Within r2SCAN+rVV10, the etch step (*O)2Si(OH)2 + HF(g) + HF(g) → (*O)SiF(OH)2 + *OH + HF(g) (HF breaking the Si-O back bond, with a second HF as the proton's relay) on amorphous SiO2 with 4.1 OH per nm² (at a site where one Si atom starts bonded to O at 1.60, O at 1.63, O at 1.64, O at 1.64 Å, 1.45 nm² cell) (remark: not checked against measurements; one patch of a glass that a learned potential made; one site of one small amorphous model; the surface is metastable, as it has a lower form) is found to have a co-adsorption energy of both molecules before reaction (negative if bound) of -1.47 eV, a reaction energy (from the separated reactants to the separated products) of -0.45 eV, a reaction energy (from the separated reactants to the separated products, at the best site found) of -0.83 eV and a reaction energy (from the separated reactants to the adsorbed products, before desorption) of -0.78 eV.